crystal & space group & case & functional & remark & result \\
\hline
cubic B1 F7 S1 & #197 & - & hybrid DFT (HSE06) & - & calculated band gap 7.87 eV \\
Bi3V3O11 & R-3 & (0001) surface & DFT (r2SCAN) & - & specific surface energy 0.66 J m-2 \\
hexagonal Li1 N4 O1 Ta1 W2 & #188 & - & DFT (r2SCAN) & - & calculated band gap 0.75 eV \\
IrAl4 & C2/m & start: PBEsol & G₀W₀@PBEsol & - & excited-electron lifetime at 2 eV from one-shot GW on top of PBEsol 15.4 fs; electron inelastic mean free path at 2 eV (G0W0 on top of PBEsol) 9.1 nm; PBEsol+G0W0 quasiparticle lifetime of holes 2 eV below the Fermi level 8.6 fs; hole IMFP at 2 eV from PBEsol-based G0W0 4.4 nm; electron inelastic mean free path at 5 eV (G0W0 on top of PBEsol) 2.5 nm \\
tetragonal As4 Hg1 Zn1 & #76 & - & r2SCAN+rVV10 & - & volume per atom 24.8 Å³ per atom \\
rutile NbO2 & P42/mnm & - & DFT (r2SCAN) & - & minimum plasma frequency over polarization directions 3.10 eV; plasma frequency anisotropy ω$_p$,mid/ω$_p$,max along the principal axes 0.47; solar absorptivity of a planar surface 56 %; visible light transmission (VLT) at 20 nm film thickness 79 % \\
hexagonal Ag3 Au2 K1 & #191 & (20$\bar{2}$1) facet & DFT (r2SCAN) & - & specific surface energy 0.71 J m-2 \\
monoclinic Al1 As3 Cd1 Si1 & #9 & (22$\bar{1}$) facet & DFT (r2SCAN) & may be polar & specific surface energy 0.78 J m-2 \\
ε-Ag$_3$Sn & #59 & - & DFT (r2SCAN) & - & logarithmic moment ω$_{log}$ of the Eliashberg spectral function at the r2SCAN level 9.0 meV; twice the first moment of the Eliashberg function α²F(ω) 39 meV² \\
MgInGaSnP4 & I-4 & - & ensemble Monte Carlo (on r2SCAN's valleys corrected by HSE06) & - & mean electron velocity over the first 50 nm of travel (E = 100 kV/cm) 2.83 10⁷ cm/s; electron v$_d$ (100 kV/cm) 0.87 10⁷ cm/s \\
tetragonal Co4 Ga1 Mn2 Sc1 & #123 & - & revTPSS & - & E$_f$ -0.20 eV/atom \\
Cs6Rb3AuO & Ama2 & - & DFT (r2SCAN) & - & magnetization M 0.05 μB/atom \\
tetragonal Ni1 O2 Pt1 & #98 & - & r2SCAN+U & - & magnetization M 0.00 μB/atom \\
Zr6SiB11 & P-62m & (10-13) surface & DFT (r2SCAN) & - & specific surface energy 2.95 J m-2 \\
trigonal C1 Mg8 N4 O7 Ta1 Ti3 & #156 & - & DFT (r2SCAN) & - & transparency bandwidth above the lowest plasmon energy 0.00 eV; width of the photon-energy interval showing hyperbolic behaviour 0.36 eV; chroma C* 9; lightness L* 37; a* 4; b* -8 \\
rhombohedral Cu1 Li1 Rh2 Sn2 Zr2 & #160 & temperature: 600, bands: hse06, carriers: holes, doping: 19 & AMSET without the carriers' screening of phonons (r2SCAN's bands fitted to HSE06's, with spin-orbit coupling) & - & Seebeck coefficient calculated with AMSET at 600 K and a hole concentration of 10¹⁹ cm⁻³ 541 uV/K; (S²σ)_max for hole doping (AMSET, T = 600 K) 91.1 μW/(cm K²); AMSET best-axis power factor S²σ at optimal hole doping at 600 K 97.7 μW/(cm K²); AMSET p-type PF_best/PF_worst at 600 K and the optimal doping for the best axis 1.1; dimensionless figure of merit at 600 K, optimized over hole concentration, for an assumed phonon thermal conductivity 2.17 \\